Calculated properties

In3GaTe2Se2 in F222, -1.5% biaxial strain in the (010) plane / DFT-PBE / strain energy: 2.348 meV per atom / direction-averaged in-plane stress σ$_{ip}$ (positive for tension): -0.823 GPa
Hg$_{2}$SeTe in No. 115, uniaxially strained by -3% along [001] / Stillinger-Weber (force field) / strain energy: 2.866 meV per atom / uniaxial stress (tension positive): -0.968 GPa
TiCo$_{6}$Ge$_{6}$ in No. 191, -4.5% (0001) biaxial strain, out-of-plane dimension fixed / MACE-MPA-0 (machine-learned potential) / strain energy: 79.38 meV per atom / direction-averaged in-plane stress σ$_{ip}$ (positive for tension): -23.56 GPa
zinc metasilicate in No. 72, +1% biaxial strain parallel to (100) / MACE-MPA-0 (machine-learned potential) / strain energy: 1.374 meV per atom / direction-averaged in-plane stress σ$_{ip}$ (positive for tension): 1.539 GPa